HfTaNbC3 in P3m1, No. 156, +2.4% biaxial strain in the (11-20) plane / DFT-r2SCAN / electron-phonon coupling constant λ 0.810 / electrons' mean free path at 300 K 3.885 nm
Y2PtP in Amm2, No. 38, on the lattice of Ca2PtP / DFT-r2SCAN / electron-phonon coupling constant λ 0.429 / electrons' mean free path at 300 K 4.260 nm
TaMoW2 in P2/m, No. 10 / DFT-r2SCAN / electron-phonon coupling constant λ 0.182 / electrons' mean free path at 300 K 24.99 nm
NbRuIrCo in Pmmm / DFT-r2SCAN / electron-phonon coupling constant λ 0.372 / electrons' mean free path at 300 K 8.213 nm